Computed values

1. SnSr$_2$Si (Amm2): DFT (r2SCAN) heat of formation -0.6 eV/atom
2. spinel trizirconium tetranitride: DFT (r2SCAN) heat of formation -1.8 eV/atom
3. Pd$_8$La$_3$Sr (R3m): DFT (r2SCAN) heat of formation -0.8 eV/atom
4. MgHg3Te4 (Pmn21): r2SCAN+rVV10 heat of formation -0.4 eV/atom
5. SnGa$_6$La$_2$ (P$\bar{3}$m1): DFT (r2SCAN) heat of formation -0.5 eV/atom
6. FeLi$_2$TeO$_6$ (P1): r2SCAN+U heat of formation -1.6 eV/atom
7. Ru$_4$YAs$_{12}$ (Im$\bar{3}$): DFT (r2SCAN) heat of formation -0.5 eV/atom
8. AlAg$_6$Mg$_{12}$ (R$\bar{3}$): DFT (r2SCAN) heat of formation -0.1 eV/atom
9. Sn$_2$Tl$_2$RbI$_7$ (Imm2): r2SCAN+rVV10 heat of formation -0.7 eV/atom
10. Pt$_2$RhW$_2$ (C2/m): DFT (r2SCAN) heat of formation -0.2 eV/atom
11. dicalcium stannate (Ca$_2$SnO$_4$) (Cmce): DFT (r2SCAN) heat of formation -2.7 eV/atom
12. ZnAuPtBa$_2$ (P2$_1$/m): DFT (r2SCAN) heat of formation -0.7 eV/atom
13. Ga$_4$IrRh$_2$Ca (R$\bar{3}$m): DFT (r2SCAN) heat of formation -0.6 eV/atom
14. CrMn$_2$Na$_2$S$_6$ (C2/m): DFT (r2SCAN) heat of formation -1.1 eV/atom
15. Sc$_4$PbC$_2$Bi (P$\bar{6}$m2): DFT (r2SCAN) heat of formation -0.8 eV/atom
16. GdTl$_9$Te$_6$ (I4/m): r2SCAN+rVV10 heat of formation -0.6 eV/atom
17. AlHfSi (Cmcm): DFT (r2SCAN) heat of formation -0.5 eV/atom
18. Sn$_3$Rh$_9$Y$_3$B$_2$ (P$\bar{6}$2m): DFT (r2SCAN) heat of formation -0.8 eV/atom
19. La2YP2 (P4/mbm): r2SCAN+rVV10 heat of formation -1.4 eV/atom
20. C$_{15}$H$_{11}$I$_2$MnN$_3$ (C2/c): r2SCAN+rVV10 heat of formation -0.1 eV/atom
21. KYHg2F8 (Pmmm): DFT (r2SCAN) heat of formation -2.8 eV/atom
22. Au$_4$AgCa$_2$Ge$_3$ (P$\bar{4}$m2): DFT (r2SCAN) heat of formation -0.4 eV/atom
23. NiFeHfSc (P4mm): DFT (r2SCAN) heat of formation -0.3 eV/atom
24. Nb4V2C3P3 (C2/c): DFT (r2SCAN) heat of formation -0.8 eV/atom